Calculated properties

compound & space group & system & method & remark & anisotropic component (A∥ − A$_{iso}$)/2 of the ⁹¹Zr hyperfine tensor [MHz] \\
\hline
ordered Hf$_{0.5}$Zr$_{0.5}$O$_{2}$ & Pc, No. 7 & complex of Si incorporated on the Hf sublattice and Sr incorporated on the Hf sublattice, polar orthorhombic phase, Hf and Zr in alternate (001) planes, charge -1, spin 1/2, about C1 symmetry, nucleus: Zr with 7 O at 2.06 to 2.34 Å, 2.15 Å from the atom with the most spin & r2SCAN on HSE06 geometries & this charge is never the stable one; the isotropic part lacks core polarization; in a test radical the isotropic part was over 25% off the all-electron value & -2.94 \\
monoclinic ZrO2 & P21/c & Ga on Zr's site, charge 0, spin 1/2, about C1 symmetry, nucleus: Zr with 7 O at 2.03 to 2.28 Å, 2.28 Å from the atom with the most spin & PBEsol on HSE06 geometries & a lower, rearranged state exists; the isotropic part lacks core polarization & 0.40 \\